DFT results

Ba2VPO7 in Cm, neutral H interstitial, 33-atom cell by DD-r2SCANH => calculated largest eigenvalue gap in the neighborhood of the Fermi level 5.566 eV, calculated E_LUMO − E_HOMO 5.566 eV, total spin magnetic moment of the cell 1 Bohr magnetons, largest local spin magnetic moment μ_spin 0.785 Bohr magnetons
Mg5ZnO6 (magnesium zinc oxide) in R3 by DSH => calculated largest eigenvalue gap in the neighborhood of the Fermi level 6.543 eV, calculated E_LUMO − E_HOMO 6.543 eV
Mg2NiO4 (magnesium nickel oxide) in Imma, Au_Ni center, substituted fraction x = 1/8 by RS-DDH (remark: doubtful: the k-mesh, or the interpolation on it, may be too coarse) => calculated largest eigenvalue gap in the neighborhood of the Fermi level 0.667 eV, calculated E_LUMO − E_HOMO 0.667 eV
Cd5Hg3S8 (cadmium mercury sulfide) in P3m1 by r2SCAN meta-GGA => calculated largest eigenvalue gap in the neighborhood of the Fermi level 0.644 eV, calculated E_LUMO − E_HOMO 0.644 eV
HgZnC4N4S4 in P1, P_S center, substituted fraction x = 1/8 by DD-RSH-CAM (remark: doubtful) => calculated largest eigenvalue gap in the neighborhood of the Fermi level 3.262 eV
BaB6 (barium boride) in Pm-3m, Ca_Ba center, substituted fraction x = 1/8 by HSE06 hybrid DFT => calculated largest eigenvalue gap in the neighborhood of the Fermi level 0.363 eV, calculated E_LUMO − E_HOMO 0.363 eV
MgY2HfO6 in R3, Se substituting for O (site 1 of 2), 1 in 24 by DD-RSH-CAM => calculated largest eigenvalue gap in the neighborhood of the Fermi level 6.390 eV, calculated E_LUMO − E_HOMO 6.390 eV
NaBa3BiO6 in R-3c, N substituting for O, 1 in 24 by HISS => calculated largest eigenvalue gap in the neighborhood of the Fermi level 3.532 eV, calculated E_LUMO − E_HOMO 3.532 eV, total spin magnetic moment of the cell 1 Bohr magnetons, largest local spin magnetic moment μ_spin 0.789 Bohr magnetons